Within HSE06 with spin-orbit coupling, PdSeS (P212121) is found to have an overall share of the valence edge's spins on one axis in HSE06 of 55 %, a valley splitting of the valence edge in HSE06 of 0.000 meV and a share of Rashba's pattern in the valence edge's spins in HSE06 of 0.00 %.